First-principles data

compound, symmetry, system, functional, remark, result
a-Ga-Zn-O (cation ratio Ga:Zn = 5:1), -, "O atom (bonded to 2 Ga and 1 Zn at 1.81 to 1.94 Å) (the higher in coupling of 2 such), undefected host, quenched structure no. 5", DFT-r2SCAN, such values missed their lab check; a learned potential made the glass, quadrupole coupling C_Q of ¹⁷O 5.68 MHz; field-gradient asymmetry η 0.48
baddeleyite-type HfO₂, -, "La dopant on a Hf site, charge +2, spin 3/2, about C1 symmetry, nucleus: Hf with 7 O at 2.05 to 2.18 Å, 7.86 Å from the atom with the most spin", PBEsol on HSE06 geometries, "a lower, rearranged state exists; the isotropic part lacks core polarization", isotropic ¹⁷⁷Hf hyperfine coupling a -6.39 MHz; axial ¹⁷⁷Hf hyperfine coupling b (A∥ = a + 2b) 0.14 MHz
free sheet of graphene, -, "one impact of a neutral 50 eV Ar atom, θ = 0°, trajectory passing 0.76 Å from one outermost C and 0.86 Å from a second outermost C, substrate at 0 K, snapshot at the projectile's peak force", PBEsol on r2SCAN geometries, "not checked against measurements; one trajectory, not a mean", potential energy (relative to the slab at rest and the projectile far away) 21.04 eV
gaseous butyrolactone, -, name: γ-butyrolactone, binary-encounter-Bethe (BEB) theory on G0W0 levels//ωB97X-D3(BJ), this method missed its lab check, peak total electron-impact ionization cross section 12.3 Å²
non-crystalline In–Ga–Zn oxide with [In]:[Ga]:[Zn] = 4:1:1, -, "O atom (bonded to 1 In and 2 Zn; 2.51 Å from the defect) at interstitial H (charge -1; as H on metal; nearest metals Ga at 1.6 Å, Zn at 1.8 Å, In at 2.5 Å, Zn at 2.7 Å and Ga at 3.1 Å)", HSE06 on r2SCAN geometries, such values missed their lab check; a learned potential made the glass; usually not the lowest form at this charge; includes a lasting rearrangement of the glass, quadrupole coupling C_Q of ¹⁷O 4.99 MHz
orthorhombic Hf0.5Zr0.5O2 between TiN(111) electrodes, -, Zr atom (bonded to 1 H at 2.05 Å and 6 O at 2.13 to 2.40 Å; bonded to the added H; 2.5 Å into the orthorhombic Hf0.5Zr0.5O2 from the electrode's outer plane that the polarization points towards) at interstitial H (1.8 Å into the orthorhombic Hf0.5Zr0.5O2 from the electrode's outer plane that the polarization points towards) in a stack, r2SCAN ΔSCF, "atoms' shifts narrowly missed their lab check; one small model of the interface; the stack's own moments are left out; a final state screened by an electron from the metal, up to 1 eV under the poorly screened one; the oxide's binding energies are probably too high", "difference of the Zr 3d binding energy from that of gaseous ZrF4 (the solid's counted from the Fermi level, and the gas's from the vacuum level) -10.07 eV"
β-Si3N4(0001) with 6.0 OH and 6.0 NH per nm², -, "etch step (*N)2Si(OH)2 + H2O(g) + H2O(g) → (*N)Si(OH)3 + *NH + H2O(g) (H2O breaking the Si-N back bond, with a second H2O as the proton's relay; once the site has reacted with 1 H2O; the site also has a dative bond to *NH2), 1.50 nm² cell", rev-vdW-DF2//r2SCAN+rVV10, "r2SCAN+rVV10 missed its lab check on barriers; a higher saddle may lie on the way; includes the relief of any strain from the step before; the saddle covers only part of the step; the surface is metastable, as it has a lower form", activation barrier (from the adsorbed state) 1.30 eV; transition-state energy (relative to the separated reactants) 0.09 eV; reverse barrier (from the adsorbed products) 0.31 eV
Re, P6₃/mmc, "suspended (0001)-oriented film, 0.22 nm in thickness,, 1-atomic-layer slab", RPBE on rescaled r2SCAN geometries, this method missed its lab check on elements' work functions; the relaxation wasn't fully converged, work function 5.45 eV
the reaction SiH2I2* → SiH2I* + I* on Si-terminated C54-TiSi2(111) precovered with 4.4 CH3CH(CH3)O per nm², -, 1.36 nm² cell, harmonic transition-state theory on optB88-vdW//rev-vdW-DF2, "the same calculation in rev-vdW-DF2 missed its lab check on clean surfaces' barriers; the surface itself rearranges; the layer rearranges into a higher form than its reference, and a lower one may exist; the layer has a lower arrangement that the search missed; counts from the reactant's rearranged layer; the top may be too high, as its layer is in a higher form than the reactant's; the search may have missed a lower arrangement of the layer; getting through the layer probably has a higher barrier; no saddle, and the path may rise further", "log10 of the backward rate constant in s⁻¹ (300 °C, per site at unit coverages) 3.4"
reactant complex of the gas-phase reaction Mo(N(CH3)2)4 + Si(OH)(NH2)3 → Mo(OSi(NH2)3)(N(CH3)2)3 + HN(CH3)2, -, singlet; second reactant: a molecular model of a silanol on nitride; surface modeled: silicon nitride, PBE0-D3(BJ)//ωB97X-D3(BJ), not checked against measurements; spin-contaminated, enthalpy at 298 K relative to the separated reactants -36.7 kJ/mol
MgZnO2 (Pmc21) with H on 3.12% of the O sites (1.3×10²¹ cm⁻³), -, "ordered alloy, periodic array of neutral dopants, site beside 2 Mg and 2 Zn, at the undoped r2SCAN lattice, site symmetry m", DFT-r2SCAN, "the same calculation in HSE06 missed its lab check; another form is close in energy, and other methods may prefer it", change from spin-orbit coupling in the optical effective mass (undoped host with as many electrons in rigid bands) 0.0 %
alpha-quartz SiO₂, P3₂21, "Na at an interstitial site paired with a Ga dopant on a Si site, charge 0, atom: O with 1 Si at 1.59 Å, 1 Ga at 1.85 Å and 1 Na at 2.16 Å, 1.8 Å from the defect", r2SCAN ΔSCF, such values missed their lab check, core-level O 1s binding-energy shift (relative to the perfect crystal) -1.06 eV; initial-state part of the O 1s shift (relative to the perfect crystal) -0.71 eV; final-state (screening) part of the O 1s shift (relative to the perfect crystal) -0.35 eV
wurtzite BeO, P63mc, "Cl on O's site next to a vacancy of O, in the lowest form on its migration path", DFT-HSE06, a rival form or path lies close; not checked against measurements, "lowest principal value of the elastic dipole (positive if it expands the crystal) (charge +1, Fermi level at the valence band top) 10.4 eV; middle principal value of the elastic dipole (positive if it expands the crystal) (charge +1, Fermi level at the valence band top) 11.2 eV; highest principal value of the elastic dipole (positive if it expands the crystal) (charge +1, Fermi level at the valence band top) 16.0 eV"
transition state for the gas-phase protolysis reaction SiH₂IN(CH₃)₂ + HI → SiHI₂N(CH₃)₂ + H₂, -, via the spin-singlet route, ωB97X-D3(BJ), -, H-H distance (forming bond) 0.86 Å; H-H Mayer bond order (forming bond) 0.53
bare (1̄11) surface of monoclinic ZrO₂, -, "ligand transfer O* + COF2 → O-COF* + F*, which hands F to a top Zr atom (originally bonded to 6 O), surface unit cell of 1.33 nm²", r2SCAN+rVV10, not checked against measurements; a higher saddle may lie on the way; a lower path may exist; the ligand ends on another atom; the saddle covers only a later part of the step; the saddle covers only part of the step, reverse barrier 1.24 eV
TiC, Fm3̄m, "mode I cleavage on (111), interlayer spacing 1.25 Å at the cut, C termination on one face and Ti on the other", DFT-r2SCAN, "not checked against measurements; r2SCAN probably overstates the clean faces' magnetism; the clean faces are a reconstruction, which may need heat to form", "relaxed work of separation (both faces together, in the 1×1 cell) 10.25 J/m²"
amorphous GeSe2, -, "reaction Ge-Se + H2O → Ge-OH + H-Se of one molecule with one Ge-Se bond, at one 2.4 Å bond picked for a low product, with the attacked Ge bonded to 4 Se, and the leaving Se to 1 Se and 1 Ge at an angle of 108° to the bond, in the product", r2SCAN+rVV10, a learned potential made the glass, Bader charge of the attacked Ge 1.36 e; Bader charge of the leaving Se 0.07 e; Bader charge of the molecule's O -1.24 e; Bader charge of the transferred H 0.00 e
AlN(0001) with 75% F coverage relative to the top-layer Al sites, -, "surface Al atom (bonded to 3 N and F; 1.8 Å below the adsorbate-free surface's top heavy atom; one of 2 alike) beside intact adsorbed NH3, 1.00 nm⁻² coverage", HSE06 ΔSCF on r2SCAN+rVV10 geometries, "its lab check passed, but had no case like this; the slab has an unscreened polarization field; the slab's own field lowers the top's lines by roughly 0.55 eV against the substrate's; a bond of the surface opens", core-level Al 2p3/2 binding-energy shift (relative to the substrate's own line) 0.93 eV
reaction Al(dmap)I2* → Al(dmap)I* + I* on Al-terminated NiAl(100), -, dmap: 1-dimethylamino-2-propoxide, RPBE//rev-vdW-DF2, this method puts whole depositions too far uphill, reaction energy (each species adsorbed separately) -0.48 eV
Ta((CH₃)₃CN)(N(CH₃)₂)3 + SiH₄ → Ta((CH₃)₃CNH)(N(CH₃)₂)3(SiH₃) addition channel in the gas phase, -, -, ωB97M-V//ωB97X-D3(BJ), not checked against measurements, "activation enthalpy at 298 K (from separated reactants, singlet path) 121.4 kJ/mol"
[Pt(C₂H₆NO)(H₂O)₂]⁺ dissolved in water, -, "square planar, singlet, ligand bound by 1 alcohol O and 1 amine N; ligand, in any protonation state: ethanolamine", B3LYP-D4/C-PCM with no outer waters, -, O-H bond length of the most positive H 0.974 Å; zero-point energy 372.8 kJ/mol; coordination number of Pt 4
a-Ga-Zn-O (cation ratio Ga:Zn = 1:1), -, "Ga atom (bonded to 4 O; 3.99 Å from the defect) at interstitial H (charge +1; as a hydroxyl; nearest metals Ga at 2.4 Å, Zn at 2.6 Å, Zn at 2.6 Å, Ga at 2.6 Å and Zn at 2.7 Å)", DFT-r2SCAN, "not checked against measurements; a learned potential made the glass; without the cell's charged background, about 0.2 eV higher per unit of positive charge; with the core hole its sign may differ", initial-state Ga 1s binding-energy shift (relative to its element's mean in the defect-free film) 0.28 eV; initial-state Ga 1s binding-energy shift (relative to the same atom without the defect) 0.04 eV
reaction CoCp(CO)2* → CoCp(CO)* + CO* on Co/Si-terminated CoSi2(110), -, -, r2SCAN+rVV10//rev-vdW-DF2, the same calculation in rev-vdW-DF2 missed its lab check; it probably has a faster way to split, activation barrier from the adsorbed reactant 0.50 eV; energy of the transition state relative to the gas-phase reactant -1.60 eV
wurtzite AlN with Ca on 16.7% of the cation sites and Si on 16.7% of the cation sites, -, "(0001) film at -1% biaxial strain, one quasi-random Al32Ca8Si8N48 cell, lowest unconstrained path found for polarization reversal in 48 formula units", HSE06 on r2SCAN+rVV10 geometries, not checked against measurements, switching barrier 68.5 meV per formula unit